Simulation summary

NiSi [Pnma], randomly placed Cl atoms on Si sites, 12.0 per 100 lattice sites, or 24% of the Si sites by DFT (PBEsol) (remark: a cell changed shape, which a film might not allow) -> DOS at E_F 0.40 states/(eV atom)
hydroxylated m-HfO2(001) (7.6 μ-OH per nm²), band of the O-H stretch of hydrogen-bonded OH bonded to two Hf (the lower in wavenumber of 2 such; one mode per cell) at the reacting site after the step O-H* + O-HfCl3* → (O)2HfCl2* + HCl (earlier: HfCl4 binds at O-H and loses Cl as HCl; one surface proton had also moved), 1.1 nm² cell by rev-vdW-DF2 (remark: such values missed their lab check in r2SCAN+rVV10; the product may have lower forms) -> harmonic wavenumber 2865 cm⁻¹
magnesium monoxide (MgO), B_{Mg}–Sc_{Mg} complex, charge -1, spin 1/2, about Cs symmetry, nucleus: Sc with 6 O at 2.05 to 2.41 Å and 1 B at 2.38 Å, part of the defect, 2.38 Å from the atom with the most spin by DD-PBE0 on HSE06 geometries (remark: not checked against measurements) -> eQV_zz/h at the ⁴⁵Sc nucleus -16.3 MHz
reaction Ru(EtCp)2* → Ru(cyclo[C(CH2CH2)CHCHCHCH])(EtCp)* + H* on Al/Ru-terminated RuAl(110) by RPBE//rev-vdW-DF2 (remark: the reactant is unbound in this method, so this means little) -> forward barrier E_a,fwd, referenced to the adsorbed reactant 1.01 eV